Calculated properties

α-cristobalite SiO2(101) with 4.9 single silanols per nm², reaction O-SiI3* + H2O → O-SiI2(OH)* + HI (co-reactant's ligand exchange; following O-H* + SiI4 → O-SiI3* + HI; the grafted Si is bonded to one O of the surface), 1.63 nm² cell | HSE06-D3(BJ)//r2SCAN+rVV10 with a CCSD(T) cluster correction (remark: r2SCAN+rVV10 missed its lab check on barriers) | energy barrier relative to the adsorbed reactants: 1.05 eV | energy of the transition state with respect to the infinitely separated reactants: 0.34 eV | reverse activation barrier E_a,r with respect to the adsorbed products: 1.25 eV